Simulation summary

Calculations on Cs4 F1 H1 I2 [Cmmm] with SCAN yield a m_e* of 0.66 m_0.
With LAK, we obtain for rutile HfO₂ a m_e* of 0.78 m_0.
Calculations on Mg8S6TeSe [Pm] with PBE+D3 yield a m_e* of 0.23 m_0.
With DFT (PBE), we obtain for Bi2Cl5F [I4/mmm] a m_e* of 0.17 m_0.
With LDA (VWN), we obtain for LiBiCl₄ (lithium bismuth chloride) [C2/m] a m_e* of 0.71 m_0.
With WC, we obtain for Al4As3P [P-43m] a m_e* of 0.30 m_0.
With rev-vdW-DF2, we obtain for Zn3WN4 [Pmn21] a m_e* of 0.82 m_0.
Calculations on Mn2 O8 S1 Se1 [Amm2] with LDA+U yield a m_e* of 0.52 m_0.
With DFT (PBE), we obtain for Na2TaSbO6 [P21/c] (remark: doubtful) a m_e* of 0.47 m_0.
With DFT (r2SCAN), we obtain for a nanosheet of Ge2 Sb4 Se3 Te5 [Cm] (1 layer) a m_e* of 0.14 m_0.
Calculations on a nanosheet of HfZrTiS₆ (hafnium zirconium titanium sulfide) [R3] (2 layers) with PBE+D3(BJ) yield a m_e* of 0.52 m_0.
Calculations on Na₆AuCuO₄ (sodium gold copper oxide) [Cmmm] with AM05 yield a m_e* of 1.02 m_0.
Calculations on YScTa₂O₈ (yttrium scandium tantalum oxide) [P2] with DFT (PBE) (remark: doubtful) yield a m_e* of 1.79 m_0.
With DFT (r2SCAN), we obtain for a nanosheet of Al4 Ga2 S3 Se3 (remark: doubtful) a m_e* of 0.54 m_0.
With DFT (PBE), we obtain for HgZnS₂ (mercury zinc sulfide) [P3m1] a m_e* of 0.08 m_0.
With DFT (r2SCAN), we obtain for a nanosheet of Cl1 Cr1 O1 [Pmmn] (3 layers) a m_e* of 1.15 m_0.
Calculations on InTe (indium telluride) [R3m] with PBE+D3(BJ) (remark: doubtful: the gap is so narrow that the bands may be inverted) yield a m_e* of 0.05 m_0. Experimentally, InTe (tetragonal, I4/mcm) has an electron mass of 0.09 m_e.
Calculations on a nanosheet of Hf1 S1 Se1 [P2₁/m] (1 layer) with PBE+D3(BJ) yield a m_e* of 0.37 m_0.
With PBE+D3(BJ), we obtain for Se1 Te1 W1 [C2/m] (remark: doubtful) a m_e* of 0.47 m_0.
With SCAN, we obtain for Sc₃InO₆ (scandium indium oxide) [Pc] a m_e* of 0.59 m_0.
With PBEsol+D3(BJ), we obtain for Hf2 S3 Se1 [Cm] a m_e* of 0.42 m_0.
Calculations on H8 Li1 N4 Na3 [C2] with DFT (PBEsol) yield a m_e* of 0.47 m_0.
Calculations on InAl₂GaO₆ (indium aluminum gallium oxide) [R3] with DFT (PBE) yield a m_e* of 0.30 m_0.
Calculations on Sn₂PbO₄ (tin lead oxide) [P4₂/mbc] with DFT (PBE) yield a m_e* of 0.24 m_0.
Calculations on Ba1 Ca1 Mo1 O8 W1 [I4̄] with DFT (PBEsol) yield a m_e* of 2.32 m_0.
Calculations on In3Al4PAs6 [Cm] with DFT (PBE) yield a m_e* of 0.06 m_0.
With DFT (PBEsol), we obtain for Mg2Si2AsP3 [C2] a m_e* of 0.34 m_0.
Calculations on Cd1 Hg2 Mg2 S2 Te3 [Cm] with DFT (r2SCAN) yield a m_e* of 0.14 m_0.
With r²SCAN+rVV10, we obtain for Pb2SeSO6 [Pm] a m_e* of 0.58 m_0.
With DFT (PBEsol), we obtain for InAlO3 [R32] a m_e* of 0.26 m_0.
Calculations on Cd1 P1 Te3 [R3̄] with rev-vdW-DF2 yield a m_e* of 0.15 m_0.
With DFT-LDA, we obtain for CdMgZn₂Te₄ (cadmium magnesium zinc telluride) [Pm] a m_e* of 0.09 m_0.